DFT results

According to DFT-PBEsol, tetragonal Hf₄SnSrBa₂O₁₂ (space group No. 139) has an electron effective mass of 0.94 electron masses.